Calculated properties

According to RPBE, the Σ43 (761)[-111] symmetric tilt grain boundary in fcc Rh (remark: the same calculation in r2SCAN missed its lab check; a lower structure may exist; may depend on the cell's size) has a grain boundary energy of 1.200 J m-2.

At the DFT-r2SCAN level, Y on Zr's site in HfZrO4 (space group Pc) (polar orthorhombic phase, Hf and Zr in alternate (001) planes, charge -1) shows an O Bader charge averaged over 2 atoms located 2.2 Å from the center of the defect of -1.35 e, an O Bader charge averaged over 4 atoms located 2.3 Å from the center of the defect of -1.34 e, a net atomic charge from Bader analysis for one O atom 2.4 Å from the center of the defect of -1.34 e, a net atomic charge from Bader analysis for one O atom 3.1 Å from the center of the defect of -1.33 e, a net atomic charge from Bader analysis for one Hf atom 3.4 Å from the center of the defect of 2.65 e and a Hf Bader charge averaged over 3 atoms located 3.5 Å from the center of the defect of 2.65 e.

At the LAK + Boltzmann transport with a constant mean free path level, HgTaS₂ (space group R3̄m) (crystal structure from r2SCAN) (remark: the same calculation in r2SCAN missed its lab check; without dispersion, so weakly bound layers or chains may lie too far apart; the lattice has imaginary phonons at 295 K in one or more functionals; so anisotropic that a polycrystal's value can lie far from the mean) shows a Hall carrier density at 295 K from the absolute value of the average Hall coefficient of 2.26 ×10²² cm⁻³ and a Hall mobility μH at 295 K per nanometer of mean free path of 1.35 cm2/V·s.

At the rev-vdW-DF2 level, Mo substituting for one Si atom in the outermost atomic layer of Si-terminated IrSi(011) (lattice parameters b < a < c) (remark: this method missed its lab check on pure metals) shows a substitutional energy of Mo at the Si site (μ_Mo and μ_Si from the pure solids) of 2.66 eV.

According to DFT-HSE06, a substitutional Zn impurity at the Al site (ZnAl) in corundum (Al₂O₃) (charge +1, spin 1, about C3 symmetry, nucleus: Al with 6 O at 1.84 to 1.96 Å, 1.9 Å from the atom with the most spin, mean of 3 alike) has an integrated spin magnetization in the atom's Voronoi volume of -0.004 electrons, a s-orbital spin population in the atom's PAW sphere of -0.002 electrons, an atomic p spin population ρp (PAW sphere) of -0.002 electrons and a Nd↑ − Nd↓ in the atom's PAW sphere of -0.001 electrons.

According to RPBE ΔSCF on r2SCAN+rVV10 geometries, an Al atom (bonded to 3 Cl, and to Si of the surface) of intact adsorbed AlCl3 on pristine (010) facet of Pnma NiSi (smallest lattice constant b) (coverage = 0.89/nm2) (remark: not checked against measurements; the thin slab distorts; the surface is metastable, as it has a lower form) has a ΔEB(Al 2p3/2) relative to Al bound to 3 Cl in AlCl₃(g), with the adsorbate-free work function φ added to the Fermi-referenced EB of -3.79 eV.

At the optB88-vdW//r2SCAN+rVV10 level, MoCl5 adsorbed on a full inhibitor layer of acetic acid (bound by AcOH + OH* → C2H3O2* + H2O; 3.9 per nm²), less one molecule per cell, on amorphous Ta2O5 with 4.7 OH per nm² (1.27 nm² cell) (remark: not checked against measurements; one patch of a glass that a learned potential made; the slab has a lower form) shows an adsorption energy of the intact molecule, negative when bound of -1.72 eV.

According to HSE06 on r2SCAN geometries, an O atom (bonded to 1 In and 3 Zn; 3.26 Å from the defect) at interstitial H (charge -1; as H on metal; nearest metals Zn at 1.7 Å, In at 1.8 Å, Ga at 3.0 Å, Zn at 3.0 Å and Ga at 3.5 Å) in amorphous InGaZnO4 (cooled at 270 K/ps) (remark: such values missed their lab check; a learned potential made the glass; usually not the lowest form at this charge) has a nuclear quadrupole coupling constant C_Q of ¹⁷O of 3.75 MHz.

At the rev-vdW-DF2 level, CHCHCC* → CHCCC* + H* on the Al-terminated Al₃Ta(110) surface (remark: the surface itself rearranges) shows a C–H distance in the transition state, breaking bond of 1.36 angstrom, a magnitude of the TS imaginary frequency with the slab atoms held fixed of 617 cm⁻¹ and a ZPE difference between transition state and initial state of -0.14 eV.

At the r2SCAN+rVV10 level, one Mn atom on a free-standing 1H-WSe₂ sheet missing one complete WSe_6 trigonal prism (remark: this method missed its lab check; the empty opening is metastable) shows an adsorption energy at the most stable site, relative to the isolated atom (positive = bound) of 5.20 eV, a relative energy of the deepest site (zero: Mn atom in its bulk) of -1.74 eV and a most favourable site energy, adatom on the perfect sheet taken as zero of -4.69 eV.

According to PBE0-D3(BJ), gaseous WO2Cl2 (partial pressure 10 Pa in 100 Pa of N₂) (remark: not checked against measurements) has an equilibrium monomer fraction at 100 °C (log10, fraction of formula units) of 0.0, an equilibrium monomer fraction at 200 °C (log10, fraction of formula units) of 0.0, an equilibrium monomer fraction at 300 °C (log10, fraction of formula units) of 0.0 and an equilibrium monomer fraction at 400 °C (log10, fraction of formula units) of 0.0.

At the RPBE//r2SCAN+rVV10 level, the reaction NH2* → NH* + H* (decomposition of an adsorbed fragment; the group's H moves to a surface N atom that is three or more bonds from its site, and its N atom bonds to a surface Al atom that is two bonds from its site) at two bonded surface atoms (Al-NH2 and N-H) on otherwise bare AlN(101̄0) (lateral cell area of 1.23 nm²) (remark: r2SCAN+rVV10 missed its lab check on barriers) shows an activation barrier from an intermediate of 1.43 eV and a ΔE‡_rev of 0.75 eV.

At the r2SCAN+rVV10 level, the short-circuited Mo(110)/Pca2_1-Hf₀.₅Zr₀.₅O₂(001)/Mo(110) heterostructure (8 cation planes thick, ordered alloy, bcc Mo strained to fit the film, abrupt single-domain model, polarization counted from cubic fluorite, with 1/6 O removed for each outermost cation at its top interface, polarized away from the top interface) (remark: the same calculation in HSE06 missed its lab check) shows an electron barrier height for polarization directed away from the interface of 1.69 eV, an electron Schottky barrier height with polarization pointing toward the interface of 1.43 eV, a hole Schottky barrier height with polarization pointing away from the interface of 2.92 eV and a hole Schottky barrier height with polarization pointing toward the interface of 3.18 eV.

According to r2SCAN+rVV10//rev-vdW-DF2, the H-transfer step from adsorbed WO₂(C₂H₅)Cl to the W(110) surface, WO₂(C₂H₅)Cl* → WO₂(C₂H₄)Cl* + H* (remark: the same calculation in rev-vdW-DF2 missed its lab check) has a forward activation barrier from the adsorbed reactant of 0.85 eV.

At the transition-state theory on r2SCAN-D4//PBE0-D3(BJ) with Lindemann falloff level, the gas-phase reaction NCCHO → HCN + CO (remark: the same calculation in ωB97M-V missed its lab check on main-group rates) shows a log10 of the rate constant in s⁻¹ at 300 °C in 100 Pa of N₂ of -10.7.

At the r2SCAN ΔSCF on HSE06 geometries level, an O atom (bonded to 3 Al at 1.79 to 1.87 Å; 4.4 Å into the amorphous Al2O3 from the interface) in a stack of amorphous Al₂O₃ layer on a bixbyite-structured In₂O₃(001) substrate (remark: atoms' shifts narrowly missed their lab check; one small model of the interface; includes this model's interface dipole) shows a core-level O 1s binding-energy shift (relative to the mean line inside the bixbyite In2O3) of 1.68 eV.

According to optB88-vdW//r2SCAN+rVV10, the reaction Mo(C6H6)2 → Mo(C6H6)* + C6H6 on 2×1-reconstructed Si(100) with both atoms of each dimer terminated by one H apiece (slab cell with a surface area of 1.18 nm²) (remark: not checked against measurements; other bonds change too) has a desorption energy of the gaseous by-product of 0.50 eV.

According to DFT-PBEsol, Ca-doped, O-deficient tetragonal HfO₂ (P42/nmc) with Ca on 3.12% of cation sites and compensating vacancies on 1.56% of O sites (epitaxially strained to the (001) plane of the polar phase at -2% biaxial strain, in its own lowest-energy orientation, single Hf₃₁CaO₆₃ SQS) (remark: not checked against measurements) has a shortest axis of the pseudocubic unit cell of 4.921 angstrom, an intermediate pseudocubic lattice constant of 5.099 angstrom and a largest pseudocubic lattice parameter of 5.128 angstrom.

At the binary-encounter-Bethe (BEB) theory on Hartree-Fock orbitals with an ωB97M-V threshold level, gaseous SiH2(AsH3) (name: (arsine)dihydridosilicon) (remark: not checked against measurements) shows a σ_ion (total, electron impact, 10 eV) of 0.738 Å², a σ_ion (total, electron impact, 12 eV) of 1.50 Å², a σ_ion (total, electron impact, 15 eV) of 3.05 Å², a σ_ion (total, electron impact, 20 eV) of 5.56 Å², a σ_ion (total, electron impact, 30 eV) of 8.50 Å² and a σ_ion (total, electron impact, 50 eV) of 10.0 Å².

At the DFT-HSE06 level, buckhornite (Pb₂BiAuTe₂S₃) (r2SCAN-relaxed structure, a < c < b) (remark: without dispersion, so weakly bound layers or chains may lie too far apart) shows an a-axis ρ₀λ figure of merit in the constant-mean-free-path approximation of 55.4 ×10⁻¹⁶ Ω m², a ρλ along the b axis at constant λ of 73.0 ×10⁻¹⁶ Ω m², a resistivity–mean free path product for transport along c, constant-λ approximation of 26500 ×10⁻¹⁶ Ω m² and a ratio λ/⟨σ⟩ of mean free path to direction-averaged conductivity (constant λ) of 94.3 ×10⁻¹⁶ Ω m².

At the rev-vdW-DF2 on r2SCAN+rVV10 geometries level, one Mo adatom on free-standing monolayer 1H-MoS₂ carrying a columnar O double substitution of S (remark: the same calculation in r2SCAN+rVV10 missed its lab check) shows an adsorption energy at the most stable site, relative to the isolated atom (positive = bound) of 3.63 eV, an ETS − E_free atom for penetration through the sheet of -0.13 eV, a most favourable site energy, adatom on the perfect sheet taken as zero of -1.92 eV and a transition-state energy for passing through the sheet, relative to an adatom on the pristine sheet of 1.58 eV.

At the scalar-relativistic r2SCAN level, the Cr + Au system (two neutral atoms in free space) (ΔE = E_pair − ΣE_atom, lowest electronic state identified) (remark: not checked against measurements) shows an interaction potential at an internuclear distance of 1.3 Å of 40.98 eV, an interaction potential at an internuclear distance of 1.4 Å of 26.16 eV, an interaction potential at an internuclear distance of 1.5 Å of 16.13 eV, an interaction potential at an internuclear distance of 1.6 Å of 9.572 eV, an interaction potential at an internuclear distance of 1.8 Å of 2.401 eV and an interaction potential at an internuclear distance of 2 Å of -0.699 eV.

According to r2SCAN + Boltzmann transport with a constant mean free path, YRh₃Si₂ (space group P6/mmm) (crystal structure from r2SCAN) (remark: this method missed its lab check; so anisotropic that a polycrystal's value can lie far from the mean) has a Hall carrier density at 295 K from the absolute value of the average Hall coefficient of 1.73 ×10²² cm⁻³ and a Hall mobility μH at 295 K per nanometer of mean free path of 2.15 cm2/V·s.

At the DFT-PBEsol level, a perovskite CaTiO₃ supercell of 8 formula units with 1 Ti replaced by Y and 1 H added interstitially (most favorable arrangement found, cell and ions relaxed, space group P1, pseudo-cubic axes with a ≤ b ≤ c, monodomain fixed-strain response at 0 K) (remark: the same calculation in r2SCAN+rVV10 missed its lab check; seems to include a switch that may be irreversible; the cell is polar, so this may be a frozen ferroelectric's response; r2SCAN+rVV10 overestimates undoped CaTiO3's permittivity) shows a relative permittivity εr in the b direction from the D–E chord between ±1 MV/cm of 144, a polarisation response to a 1 MV/cm field along b, in the less polarisable sense of 6.55 μC/cm², a charged energy density for a b-axis field of 1 MV/cm with the dielectrically stiffer polarity of 2.92 J/cm³, a ΔPb from 0 to 1 MV/cm (E ∥ b, softer sense) of 18.84 μC/cm² and an energy stored per unit volume in a 1 MV/cm field along the softer of the ±b directions of 3.55 J/cm³.

At the ωB97M-V/SMD//B3LYP-D4 with no outer waters level, the aqueous conversion of [Au(C6H4N3)(H2O)] (linear, singlet, ligand bound by 1 ring N) to [Au(C6H5N3)(OH)] (linear, singlet, ligand bound by 1 ring N, protonated at ring N) (balanced by liquid water; ligand, in any protonation state: benzotriazole) (remark: not checked against measurements) shows a standard Gibbs energy change (ΔG°, 25 °C) of 3.2 kJ/mol.

At the rev-vdW-DF2 level, adsorbed layer of I atoms on Ru(0001) (lateral cell area: 1.02 nm²) shows an adlayer formation energy per adsorbate at 1.0/nm², with gas-phase I2 as the reference state of -2.58 eV, an adlayer formation energy per adsorbate at 2.0/nm², with gas-phase I2 as the reference state of -2.58 eV, an adlayer formation energy per adsorbate at 2.9/nm², with gas-phase I2 as the reference state of -2.58 eV, an adlayer formation energy per adsorbate at 3.9/nm², with gas-phase I2 as the reference state of -2.57 eV, an adlayer formation energy per adsorbate at 4.9/nm², with gas-phase I2 as the reference state of -2.47 eV and an adlayer formation energy per adsorbate at 5.9/nm², with gas-phase I2 as the reference state of -2.32 eV.

According to HSE06 ΔSCF on r2SCAN geometries, a Zn atom (with a share of the trapped electrons; neighbours O at 1.97, 1.98 and 2.47 Å; nearest metal In at 2.53 Å; 2.32 Å from the defect) at interstitial H (charge -1; as a hydroxyl; nearest metals Zn at 2.3 Å, In at 2.5 Å, In at 2.6 Å, In at 2.6 Å and In at 2.8 Å) in amorphous In-Ga-Zn oxide (In:Ga:Zn = 4:1:1) (remark: not checked against measurements; a learned potential made the glass; it may ionize in a larger cell; metals trap two of the electrons, and in HSE06 such forms are almost never as stable as charge +1; without the cell's charged background, about 0.2 eV higher per unit of positive charge) has a Zn 2p core-level binding energy shift relative to the Zn average in the defect-free film of -0.12 eV.

According to DFT-r2SCAN, AlN (wurtzite), Ca content 8.33% and Hf content 8.33% of cation sites ((0001)-oriented film at -2% biaxial strain, single Al₄₀Ca₄Hf₄N₄₈ special quasirandom structure, monodomain) (remark: not checked against measurements) has a piezoelectric coefficient e33 of 1.22 C m⁻², a piezoelectric coefficient e31 of -0.70 C m⁻², a piezoelectric coefficient e15 of -0.49 C m⁻² and a clamped-film piezoelectric coefficient e31,f of -1.14 C m⁻².

At the B3LYP-D4/C-PCM level, the second intermediate in the aqueous cleavage of the Ga-O bond of Ga(OH)2(H2O)-OSi(OH)3 (a cluster model of a silicate of Ga) by F⁻ (3 further explicit waters, etchant at 1 mol/L, a path on which the metal first binds the new group; at this point: with the bond whole and a new group other than water on the metal) shows a Ga–O distance to the leaving group of 2.283 angstrom, a new-bond length d(Ga–F) of 1.894 angstrom and a new bond–leaving group bond angle of 180 deg.

According to r2SCAN + T-matrix and Boltzmann transport, a substitutional Au impurity at the In site (AuIn) in bixbyite In₂O₃ (space group Ia3̄) (In site with S₆ symmetry, charge state +2, free-carrier scattering neglected) (remark: this method missed its lab check on dopants that give free carriers; the defect's scattering is probably a little low) has a κph (T = 300 K, n_def = 1 × 10¹⁷ cm⁻³) of 13.4 W/m-K, a lattice thermal conductivity (LTC) with 1 × 10^18 defects/cm^3 at room temperature of 13.4 W/m-K, a kL (300 K, defect conc. 1e19 cm⁻³) of 13.3 W/m-K, a lattice thermal conductivity (LTC) with 1 × 10^20 defects/cm^3 at room temperature of 12.2 W/m-K and a κL at room temperature with 1 × 10²¹ defects/cm³ of 7.95 W/m-K.

According to B2GP-PLYP-D3(BJ)//ωB97X-D3(BJ), the gas-phase dissociative ionization e⁻ + C7F8 → C7F7 (SMILES F[C](F)c1c(F)c(F)c(F)c(F)c1F) + F⁺ + 2 e⁻ (parent molecule: octafluorotoluene) (remark: this method's mean absolute error is over its lab check's limit; spin-contaminated) has a thermochemical threshold at 0 K of 22.49 eV.

At the DFT (LDA) level, perovskite BaTiO3 with 5 Ca for Ba in 8 formula units (one quasi-random cell, stress-free, space group Pmm2, pseudocubic axes a ≤ b ≤ c, single domain at 0 K and fixed strain) (remark: the same calculation in r2SCAN+rVV10 missed its lab check; the perovskite cell's tilts and polarity may come from its cation order; the cell is polar, so this may be a frozen ferroelectric's response) shows an average static dielectric constant of 117, an a-axis static dielectric constant of 172, a static relative permittivity along the b axis of 142 and a c-axis static dielectric constant of 35.9.